Task: estimate the linear response in PBEsol result for HgNb2Ti2 (I4/mmm).
Answer: electron-phonon coupling λ 0.52

Task: estimate the linear response in PBEsol result for ThIrP (P3m1).
Answer: electron-phonon coupling λ 0.50

Q: What does linear response in PBEsol give for MoHf2B2 (Cmmm)?
A: The electron-phonon coupling λ is 0.41.

Q: What does linear response in PBEsol give for Pt4Ag4Cd (I4/mmm)?
A: The electron-phonon coupling λ is 0.14.